{"compound": "cubic BAs", "system": "interstitial nitrogen (Nᵢ), charge +1", "method": "GGA-PBEsol", "remark": "from a small supercell, whose images affect the defect strongly; rough, as its distortion may be an artifact of one k-point", "shortest N–B interatomic distance [angstrom]": 1.39, "N–As distance to the 2 nearest As neighbors [angstrom]": 1.87}